[LDA on r2SCAN+rVV10 geometries] m-HfO2 (011) slab in vacuum (P21/c, 8 cation layers), each surface carrying 4 added H2O per 37 Å² (remark: the same calculation in r2SCAN+rVV10 missed its lab check): specific surface energy (mean of both faces, relative to the crystal and free H2O at 0 K) = -1.03 J/m2, total-energy change on adsorption per H2O added to the pristine slab (negative if stabilizing) = -1.663 eV
[PBEsol on r2SCAN+rVV10 geometries] substrate-free ZrO2 film 6 cation layers thick, cut parallel to the (001) plane of the antipolar Pbca crystal, orientation given for a 10.1 × 5.3 × 5.1 Å bulk cell, each surface carrying 5 adsorbed H2O per 53 Å² (remark: the same calculation in r2SCAN+rVV10 missed its lab check): specific surface energy (mean of both faces, relative to the crystal and free H2O at 0 K) = -0.47 J/m2, total-energy change on adsorption per H2O added to the pristine slab (negative if stabilizing) = -1.423 eV
[LDA on r2SCAN+rVV10 geometries] m-Hf0.5Zr0.5O2 (011) slab in vacuum (P21/c, 10 cation layers), alternating Hf and Zr planes, bare surfaces (remark: not checked against measurements): specific surface energy (mean of both faces) = 1.76 J/m2, energy measured from that of the bulk P21/c monoclinic structure = 412.8 meV per cation, abs(E_vac(top face) − E_vac(bottom face)) = 0.02 eV
[r2SCAN on r2SCAN+rVV10 geometries] free-standing (101)-cut membrane of rutile-structured SnO2 (P42/mnm) comprising 10 cationic layers, clean surface (remark: not checked against measurements): specific surface energy (mean of both faces) = 1.72 J/m2, total energy minus that of the bulk rutile (P42/mnm) phase = 292.1 meV per cation, abs(E_vac(top face) − E_vac(bottom face)) = 0.00 eV